Relaxed structures from a DFT study of Pd on Ge's site at the 90° Shockley partial in Ge (Fd-3m)

They can include metastable forms and reference structures, such as a clean host or a free molecule. Learned potentials proposed many of the starting structures, and made any amorphous part.

The defect in the dipole's cell (Ge575Pd), relaxed in r2SCAN:
576
Lattice="19.6782 -19.7375 0.0104 21.9969 19.7375 -0.0297 0 0 16.0607" pbc="T T T"
Ge 20.503 -16.856 0.008
Ge 22.784 -16.017 0.01
Ge 15.732 -13.565 0.006
Ge 22.695 -13.558 0.009
Ge 18.051 -12.737 0.01
Ge 24.974 -12.69 0.01
Ge 18.022 -10.27 0.006
Ge 24.952 -10.248 0.008
Ge 20.344 -9.451 0.008
Ge 20.376 -6.989 0.011
Ge 27.272 -6.988 0.002
Ge 15.731 -6.162 0.001
Ge 22.702 -6.166 0.009
Ge 29.581 -6.19 0.022
Ge 15.833 -3.692 0.004
Ge 22.807 -3.705 0.014
Ge 29.613 -3.744 0.03
Ge 3.828 -2.878 0.008
Ge 18.207 -2.883 0.008
Ge 25.139 -2.882 0.006
Ge 18.52 -0.431 0.018
Ge 1.126 0.413 0.02
Ge 20.854 0.412 0.002
Ge 35.523 2.815 -0.001
Ge 7.669 2.918 -0.004
Ge 21.149 2.864 0.017
Ge 14.354 3.017 0.024
Ge 30.616 3.587 0.036
Ge 23.498 3.69 0.02
Ge 37.824 3.706 -0.011
Ge 16.657 3.76 0.014
Ge 23.607 6.149 0.033
Ge 30.641 6.091 0.005
Ge 16.717 6.196 0.02
Ge 32.991 6.935 -0.019
Ge 12.158 7.036 -0.009
Ge 19.023 6.997 0.015
Ge 25.944 6.973 -0.001
Ge 19.043 9.445 0.019
Ge 12.156 9.457 -0.003
Ge 14.454 10.253 0.037
Ge 21.343 10.272 -0.007
Ge 28.307 10.259 -0.013
Ge 28.286 12.738 -0.023
Ge 16.729 13.503 -0.02
Ge 3.493 -0.414 0.075
Ge 7.947 0.45 0.068
Ge 14.439 12.684 0.057
Ge 31.925 -2.986 0.154
Ge 13.922 0.639 0.28
Ge 32.485 -0.644 0.681
Ge 11.602 0.649 1.307
Ge 34.796 -0.634 1.72
Ge 11.041 3.002 1.845
Ge 12.198 -6.082 1.936
Ge 12.235 -3.576 1.871
Ge 8.715 7.071 1.945
Ge 17.044 -16.856 2.013
Ge 19.338 -16.015 2.017
Ge 19.233 -13.557 2.014
Ge 26.123 -13.524 2.003
Ge 14.499 -12.796 2.012
Ge 21.536 -12.731 2.014
Ge 14.498 -10.299 2
Ge 21.504 -10.274 2.012
Ge 28.383 -10.245 1.993
Ge 16.839 -9.464 2.014
Ge 30.7 -9.492 2.017
Ge 9.838 -9.436 2.011
Ge 23.808 -9.438 2.017
Ge 30.689 -7.074 2.014
Ge 16.876 -6.985 2.02
Ge 23.837 -6.987 2.017
Ge 9.844 -6.925 2
Ge 19.221 -6.172 2.02
Ge 26.147 -6.166 2.013
Ge 5.034 -3.686 2.022
Ge 19.328 -3.705 2.026
Ge 26.238 -3.711 2.018
Ge 35.228 -3.024 2.007
Ge 21.677 -2.877 2.017
Ge 28.551 -2.908 2.047
Ge 7.355 -2.825 2.036
Ge 14.679 -2.817 1.989
Ge 21.966 -0.422 2.002
Ge 28.806 -0.444 1.965
Ge 17.491 0.423 2.047
Ge 24.34 0.405 1.952
Ge 39.367 0.416 1.972
Ge 4.263 2.889 2.011
Ge 17.718 2.88 2.026
Ge 24.657 2.858 2.014
Ge 34.167 3.53 1.995
Ge 27.049 3.648 1.993
Ge 20.04 3.703 2.026
Ge 6.507 3.772 1.98
Ge 13.27 3.897 2.005
Ge 27.124 6.13 1.995
Ge 34.153 6.052 1.986
Ge 20.144 6.161 2.025
Ge 13.299 6.302 2.02
Ge 29.487 6.922 2.032
Ge 15.609 7.032 2.029
Ge 22.464 6.992 2.032
Ge 29.508 9.427 1.992
Ge 15.614 9.459 2.038
Ge 22.505 9.452 1.995
Ge 17.905 10.278 2.026
Ge 24.823 10.282 1.969
Ge 17.871 12.721 2.005
Ge 24.796 12.749 1.978
Ge 20.156 13.556 1.975
Ge 27.116 13.582 1.985
Ge 20.055 16.006 1.976
Ge 22.333 16.848 1.976
Ge 22.016 19.31 1.992
Ge 32.979 -6.283 2.105
Ge 15.177 -0.385 2.09
Ge 4.668 0.437 2.081
Ge 31.706 2.764 2.113
Ge 32.961 -3.859 2.163
Ge 7.083 -0.353 2.194
Ge 31.102 0.354 2.416
Ge 11.742 -0.356 3.609
Ge 35.757 0.354 3.822
Ge 11.132 -2.763 3.906
Ge 38.171 -0.432 3.923
Ge 27.663 0.387 3.945
Ge 9.887 3.859 3.865
Ge 9.875 6.282 3.928
Ge 20.512 -16.846 4.024
Ge 22.79 -16.005 4.028
Ge 15.724 -13.585 4.015
Ge 22.689 -13.556 4.023
Ge 18.045 -12.751 4.019
Ge 24.977 -12.725 4.02
Ge 11.01 -10.304 4.012
Ge 18.019 -10.285 4.018
Ge 24.941 -10.282 4.02
Ge 20.342 -9.461 4.019
Ge 27.234 -9.463 4.006
Ge 13.336 -9.429 4
Ge 20.378 -6.999 4.021
Ge 27.239 -7.037 4.016
Ge 13.353 -6.923 3.979
Ge 29.549 -6.305 4.018
Ge 22.698 -6.166 4.022
Ge 8.686 -6.052 4.018
Ge 15.715 -6.131 4.025
Ge 29.574 -3.899 4.03
Ge 36.342 -3.775 4.043
Ge 22.803 -3.708 4.021
Ge 15.79 -3.649 4.036
Ge 8.673 -3.53 4.015
Ge 3.802 -2.882 4.019
Ge 18.185 -2.864 4.034
Ge 25.123 -2.877 4.022
Ge 3.476 -0.418 4.029
Ge 25.347 -0.415 4.004
Ge 1.149 0.431 3.999
Ge 20.873 0.418 4.045
Ge 28.155 2.82 4.044
Ge 35.482 2.824 3.976
Ge 14.294 2.909 3.989
Ge 21.163 2.873 4.032
Ge 7.621 3.021 4.014
Ge 16.607 3.712 4.029
Ge 23.511 3.706 4.022
Ge 37.806 3.683 3.982
Ge 16.703 6.166 4.035
Ge 23.619 6.175 4.039
Ge 32.992 6.923 4.007
Ge 19.014 6.983 4.033
Ge 25.964 6.987 4.001
Ge 12.165 7.073 4.025
Ge 19.048 9.435 4.028
Ge 12.171 9.491 4.038
Ge 26.014 9.466 3.965
Ge 21.345 10.281 3.992
Ge 28.349 10.3 3.989
Ge 21.311 12.735 3.984
Ge 28.342 12.797 3.987
Ge 16.729 13.517 4.027
Ge 23.614 13.56 3.984
Ge 23.505 16.017 3.983
Ge 18.902 16.856 3.981
Ge 18.501 -0.41 4.095
Ge 14.035 0.447 4.068
Ge 30.635 6.082 4.079
Ge 14.492 10.244 4.064
Ge 14.458 12.665 4.081
Ge 31.804 -3.005 4.184
Ge 30.603 3.577 4.15
Ge 8.052 0.633 4.296
Ge 31.239 -0.652 4.72
Ge 10.361 0.645 5.341
Ge 28.918 -0.642 5.753
Ge 34.894 -0.454 5.948
Ge 39.347 0.411 5.933
Ge 10.923 2.986 5.873
Ge 17.014 -16.864 6.027
Ge 19.317 -16.028 6.031
Ge 19.221 -13.568 6.031
Ge 26.123 -13.506 6.041
Ge 14.549 -12.743 6.022
Ge 21.526 -12.742 6.032
Ge 14.525 -10.264 6.008
Ge 21.492 -10.285 6.031
Ge 28.39 -10.256 6.007
Ge 23.796 -9.457 6.026
Ge 30.691 -9.46 6.046
Ge 9.846 -9.441 6.02
Ge 16.859 -9.448 6.023
Ge 16.891 -6.979 6.021
Ge 23.819 -7.009 6.03
Ge 9.85 -6.935 6.021
Ge 19.234 -6.168 6.027
Ge 26.124 -6.203 6.023
Ge 12.196 -6.089 6.002
Ge 26.185 -3.766 6.028
Ge 5.021 -3.702 6.014
Ge 19.342 -3.707 6.028
Ge 12.224 -3.586 5.981
Ge 28.488 -3.02 6.011
Ge 21.69 -2.874 6.03
Ge 35.176 -2.923 6.027
Ge 7.322 -2.816 6.01
Ge 21.984 -0.42 6.045
Ge 24.311 0.441 6.036
Ge 4.269 2.906 6.024
Ge 17.706 2.875 6.04
Ge 13.235 3.745 6.005
Ge 20.037 3.704 6.037
Ge 26.997 3.699 6.031
Ge 34.311 3.664 6.022
Ge 6.519 3.798 6.042
Ge 34.226 6.141 6.01
Ge 13.273 6.192 6.017
Ge 20.149 6.167 6.044
Ge 27.09 6.171 6.034
Ge 8.733 7.05 5.962
Ge 15.584 6.991 6.046
Ge 22.518 9.469 5.992
Ge 29.509 9.456 6.004
Ge 24.842 10.273 5.968
Ge 17.887 12.687 6.021
Ge 24.796 12.743 5.987
Ge 20.152 13.579 5.979
Ge 27.113 13.57 5.992
Ge 20.062 16.032 5.99
Ge 22.343 16.868 5.989
Ge 22.037 19.33 5.969
Ge 30.686 -7.039 6.05
Ge 32.986 -6.268 6.094
Ge 32.959 -3.846 6.144
Ge 14.635 -2.814 6.069
Ge 6.806 -0.379 6.125
Ge 4.503 0.441 6.058
Ge 17.321 0.43 6.104
Ge 31.987 2.8 6.138
Ge 24.62 2.906 6.055
Ge 22.47 7.006 6.053
Ge 29.453 6.968 6.052
Ge 15.636 9.43 6.074
Ge 17.959 10.244 6.066
Ge 14.895 -0.345 6.207
Ge 32.616 0.387 6.434
Ge 10.231 -0.384 7.619
Ge 10.856 -2.797 7.911
Ge 27.946 0.348 7.855
Ge 36.042 0.379 7.921
Ge 9.889 3.845 7.914
Ge 20.502 -16.852 8.04
Ge 22.784 -16.016 8.041
Ge 15.732 -13.564 8.038
Ge 22.694 -13.558 8.04
Ge 18.051 -12.737 8.041
Ge 24.973 -12.691 8.039
Ge 11.004 -10.296 8.037
Ge 18.021 -10.27 8.038
Ge 24.949 -10.249 8.037
Ge 13.342 -9.455 8.019
Ge 20.343 -9.45 8.039
Ge 27.252 -9.431 8.014
Ge 13.377 -6.966 7.995
Ge 20.376 -6.988 8.041
Ge 27.273 -6.991 8.03
Ge 15.732 -6.161 8.031
Ge 22.701 -6.163 8.039
Ge 8.622 -6.134 8.024
Ge 36.329 -3.8 8.008
Ge 8.534 -3.659 8.02
Ge 15.833 -3.691 8.034
Ge 22.806 -3.701 8.041
Ge 3.84 -2.858 8.036
Ge 18.207 -2.881 8.036
Ge 25.137 -2.875 8.032
Ge 18.52 -0.428 8.048
Ge 25.52 -0.429 7.967
Ge 38.345 -0.439 7.979
Ge 20.855 0.417 8.031
Ge 28.202 2.818 7.991
Ge 35.523 2.818 8.03
Ge 7.672 2.924 8.024
Ge 37.825 3.707 8.021
Ge 16.665 3.769 8.046
Ge 30.643 6.091 8.041
Ge 9.866 6.266 7.971
Ge 32.993 6.935 8.014
Ge 12.165 7.038 8.017
Ge 25.924 7.005 8.044
Ge 12.169 9.458 8.023
Ge 26.009 9.474 7.983
Ge 21.512 10.346 8.049
Ge 28.34 10.277 8.01
Ge 21.333 12.779 7.979
Ge 28.303 12.753 8.004
Ge 16.733 13.503 8.018
Ge 23.633 13.608 7.989
Ge 23.533 16.057 7.993
Ge 18.902 16.829 8.007
Ge 29.58 -6.19 8.052
Ge 29.614 -3.745 8.059
Ge 3.499 -0.399 8.104
Ge 1.129 0.419 8.053
Ge 7.952 0.456 8.098
Ge 21.147 2.874 8.051
Ge 14.36 3.023 8.054
Ge 30.616 3.587 8.068
Ge 23.478 3.752 8.071
Ge 16.737 6.209 8.054
Ge 23.557 6.252 8.127
Ge 19.051 7.014 8.064
Ge 19.174 9.467 8.091
Ge 14.472 10.253 8.064
Ge 14.444 12.685 8.091
Ge 31.925 -2.986 8.185
Ge 13.926 0.644 8.31
Ge 32.485 -0.643 8.713
Ge 11.604 0.653 9.337
Ge 34.796 -0.634 9.75
Ge 12.23 -3.58 9.902
Ge 11.04 3.004 9.875
Ge 24.745 10.366 9.881
Ge 17.045 -16.854 10.047
Ge 19.338 -16.014 10.05
Ge 19.233 -13.557 10.046
Ge 26.124 -13.524 10.031
Ge 14.501 -12.796 10.044
Ge 21.536 -12.731 10.045
Ge 14.5 -10.299 10.035
Ge 21.504 -10.273 10.042
Ge 28.381 -10.246 10.017
Ge 16.84 -9.464 10.047
Ge 30.696 -9.493 10.038
Ge 9.833 -9.436 10.047
Ge 23.807 -9.438 10.046
Ge 30.689 -7.075 10.043
Ge 23.837 -6.986 10.046
Ge 9.842 -6.926 10.032
Ge 19.221 -6.172 10.05
Ge 26.147 -6.167 10.039
Ge 12.197 -6.085 9.968
Ge 5.047 -3.662 10.05
Ge 26.238 -3.712 10.042
Ge 35.227 -3.023 10.037
Ge 21.676 -2.877 10.046
Ge 14.672 -2.825 10.019
Ge 21.965 -0.422 10.031
Ge 28.806 -0.447 9.993
Ge 24.336 0.409 9.974
Ge 39.369 0.419 10.009
Ge 4.263 2.89 10.044
Ge 24.65 2.866 10.038
Ge 34.169 3.53 10.026
Ge 27.044 3.655 10.023
Ge 6.508 3.772 10.011
Ge 13.27 3.897 10.035
Ge 27.112 6.139 10.025
Ge 34.156 6.052 10.018
Ge 13.299 6.303 10.049
Ge 8.716 7.07 9.972
Pd 22.54 9.41 10.015
Ge 29.497 9.43 10.028
Ge 17.884 12.715 10.036
Ge 24.828 12.805 9.987
Ge 20.176 13.536 10.014
Ge 27.146 13.615 10.009
Ge 20.063 15.993 10.012
Ge 22.335 16.848 10.007
Ge 22.017 19.311 10.023
Ge 16.875 -6.985 10.051
Ge 32.977 -6.283 10.135
Ge 19.327 -3.704 10.056
Ge 28.551 -2.909 10.075
Ge 7.367 -2.81 10.066
Ge 15.167 -0.398 10.12
Ge 4.671 0.439 10.116
Ge 17.477 0.403 10.078
Ge 31.708 2.763 10.143
Ge 17.694 2.852 10.059
Ge 20.011 3.657 10.065
Ge 20.106 6.101 10.078
Ge 29.478 6.924 10.062
Ge 15.61 7.031 10.058
Ge 15.631 9.458 10.063
Ge 17.932 10.269 10.052
Ge 32.961 -3.859 10.193
Ge 7.09 -0.342 10.225
Ge 22.361 7.019 10.191
Ge 31.102 0.354 10.446
Ge 11.734 -0.359 11.639
Ge 11.127 -2.768 11.938
Ge 35.761 0.349 11.853
Ge 9.886 3.858 11.896
Ge 25.902 9.478 11.934
Ge 15.725 -13.584 12.046
Ge 24.977 -12.726 12.049
Ge 11.002 -10.304 12.048
Ge 18.022 -10.284 12.049
Ge 24.942 -10.283 12.048
Ge 27.234 -9.464 12.033
Ge 13.331 -9.43 12.033
Ge 27.238 -7.036 12.045
Ge 13.35 -6.925 12.011
Ge 29.548 -6.306 12.047
Ge 8.68 -6.059 12.05
Ge 8.668 -3.535 12.047
Ge 3.796 -2.893 12.048
Ge 25.124 -2.882 12.044
Ge 25.348 -0.423 12.023
Ge 38.177 -0.444 11.957
Ge 1.148 0.424 12.033
Ge 27.663 0.385 11.972
Ge 35.486 2.821 12.006
Ge 14.281 2.899 12.021
Ge 7.619 3.022 12.046
Ge 37.807 3.684 12.014
Ge 9.872 6.281 11.957
Ge 32.991 6.923 12.036
Ge 25.93 6.992 12.019
Ge 21.345 10.099 11.993
Ge 28.286 10.294 12.002
Ge 21.336 12.608 11.978
Ge 28.331 12.793 12.015
Ge 23.607 13.532 12.001
Ge 23.498 15.996 12.012
Ge 18.909 16.839 12.016
Ge 20.511 -16.85 12.057
Ge 22.789 -16.008 12.06
Ge 22.689 -13.557 12.053
Ge 18.046 -12.751 12.05
Ge 20.344 -9.461 12.05
Ge 20.378 -6.999 12.051
Ge 22.699 -6.167 12.051
Ge 15.713 -6.134 12.056
Ge 29.573 -3.9 12.059
Ge 36.341 -3.778 12.07
Ge 15.786 -3.653 12.067
Ge 22.803 -3.709 12.05
Ge 18.181 -2.871 12.066
Ge 3.472 -0.426 12.06
Ge 18.494 -0.42 12.126
Ge 14.027 0.438 12.099
Ge 20.868 0.399 12.08
Ge 21.156 2.849 12.065
Ge 28.157 2.818 12.067
Ge 16.591 3.694 12.061
Ge 23.508 3.657 12.062
Ge 16.671 6.145 12.073
Ge 23.607 6.117 12.08
Ge 30.635 6.083 12.104
Ge 18.972 6.957 12.067
Ge 12.16 7.073 12.053
Ge 19.011 9.405 12.075
Ge 12.16 9.492 12.057
Ge 14.476 10.242 12.076
Ge 14.457 12.664 12.108
Ge 16.729 13.516 12.05
Ge 31.803 -3.005 12.213
Ge 30.603 3.577 12.177
Ge 8.049 0.635 12.332
Ge 31.237 -0.652 12.75
Ge 10.357 0.641 13.374
Ge 28.917 -0.643 13.781
Ge 10.916 2.982 13.906
Ge 14.525 -10.264 14.038
Ge 28.388 -10.255 14.036
Ge 9.818 -9.444 14.046
Ge 12.19 -6.093 14.034
Ge 5.013 -3.713 14.046
Ge 12.219 -3.59 14.013
Ge 28.487 -3.021 14.041
Ge 7.315 -2.823 14.042
Ge 34.893 -0.455 13.978
Ge 39.35 0.409 13.961
Ge 13.225 3.739 14.037
Ge 34.226 6.139 14.038
Ge 13.255 6.184 14.05
Ge 27.091 6.167 14.039
Ge 8.731 7.049 13.993
Ge 29.466 9.454 14.027
Ge 24.8 10.254 14.002
Ge 17.879 12.678 14.041
Ge 24.784 12.723 14.012
Ge 20.173 13.503 13.994
Ge 27.101 13.558 14.023
Ge 20.071 15.98 14.012
Ge 22.341 16.844 14.021
Ge 22.035 19.313 14.001
Ge 17.015 -16.865 14.057
Ge 19.318 -16.029 14.062
Ge 19.222 -13.568 14.062
Ge 26.122 -13.508 14.072
Ge 14.549 -12.743 14.053
Ge 21.527 -12.742 14.063
Ge 21.495 -10.285 14.062
Ge 23.799 -9.457 14.056
Ge 30.689 -9.46 14.073
Ge 16.859 -9.449 14.053
Ge 16.891 -6.98 14.052
Ge 23.819 -7.009 14.06
Ge 30.684 -7.039 14.08
Ge 9.84 -6.939 14.053
Ge 32.984 -6.268 14.119
Ge 19.233 -6.171 14.058
Ge 26.124 -6.203 14.053
Ge 26.184 -3.766 14.057
Ge 19.342 -3.711 14.06
Ge 21.69 -2.882 14.062
Ge 35.175 -2.924 14.054
Ge 14.631 -2.819 14.1
Ge 21.984 -0.431 14.079
Ge 4.498 0.431 14.091
Ge 17.316 0.421 14.136
Ge 24.32 0.407 14.061
Ge 4.269 2.899 14.055
Ge 17.699 2.864 14.07
Ge 24.637 2.857 14.078
Ge 20.03 3.687 14.066
Ge 27 3.693 14.051
Ge 34.312 3.662 14.052
Ge 6.518 3.796 14.074
Ge 20.135 6.148 14.066
Ge 15.559 6.982 14.078
Ge 22.467 6.956 14.084
Ge 29.45 6.966 14.073
Ge 15.581 9.421 14.091
Ge 22.486 9.415 14.051
Ge 17.88 10.238 14.078
Ge 32.957 -3.846 14.173
Ge 6.801 -0.385 14.155
Ge 14.889 -0.351 14.239
Ge 31.987 2.799 14.166
Ge 32.614 0.386 14.463
Ge 10.227 -0.389 15.651
Ge 10.85 -2.803 15.943
Ge 27.946 0.347 15.884
Ge 36.043 0.375 15.95
Ge 9.885 3.842 15.947
Ge 13.337 -9.455 16.043
Ge 27.255 -9.429 16.047
Ge 13.376 -6.967 16.025
Ge 36.328 -3.8 16.037
Ge 25.523 -0.439 16.004
Ge 38.346 -0.447 16
Ge 28.203 2.817 16.017
Ge 9.86 6.264 16.004
Ge 25.974 9.442 16.021
Ge 21.319 12.727 16.027
Ge 23.621 13.559 16.025
Ge 23.523 16.02 16.031
Ge 18.904 16.816 16.021
Ge 10.996 -10.297 16.059
Ge 8.609 -6.144 16.058
Ge 8.527 -3.667 16.051
